DFT results

* NMe3 adsorbed on Si(100)-(2×1), with one Cl on each dimer atom, coverage 0.85 per nm², intact: RPBE-D3//r²SCAN+rVV10 (remark: not checked against measurements) E_slab+ads − E_slab − E_ads,free -0.26 eV
* SiI₄ adsorbed on the α-cristobalite SiO₂ (101) surface with 2.4 OSiMe3 nm⁻² and 2.4 OH nm⁻², coverage 0.61 per nm², intact: r²SCAN+rVV10 (remark: not checked against measurements; distant slab atoms move, so it may depend on the cell's size; one of several forms of this termination) E_slab+ads − E_slab − E_ads,free -0.51 eV
* atomic F adsorbed on hydroxylated α-Al2O3(0001), with 5.1 terminal OH and 5.1 bridging OH per nm², coverage 0.73 per nm²: RPBE-D3//r²SCAN+rVV10 (remark: not checked against measurements; the gap nearly closes, so it's sensitive to the cell and method; a bond of the surface opens) E_slab+ads − E_slab − E_ads,free -2.76 eV, adsorption energy referenced to half a gas-phase F₂ molecule -1.78 eV
* Br adatom on Mo(110): RPBE//rev-vdW-DF2 (remark: the same calculation in rev-vdW-DF2 missed its lab check) chemisorption or physisorption energy (negative if bound) -3.45 eV, formation energy referenced to gas-phase HBr and H₂ -1.86 eV
* EtCOOH adsorbed on bare Cu(111), coverage 1.14 per nm², intact: rev-vdW-DF2 (remark: the same calculation in r2SCAN+rVV10 missed its lab check) E_slab+ads − E_slab − E_ads,free -0.54 eV
* trisilylamine adsorbed on chlorinated monoclinic HfO2(-111), with 2.3 terminal Cl and 6.9 bridging Cl per nm², coverage 0.76 per nm², intact: RPBE-D3//r²SCAN+rVV10 (remark: not checked against measurements) E_slab+ads − E_slab − E_ads,free -0.45 eV
* CH₂ adsorbate on the clean (0001) surface of ruthenium, coverage 0.99 per nm², intact: r²SCAN+rVV10 (remark: this method missed its lab check) E_slab+ads − E_slab − E_ads,free -4.60 eV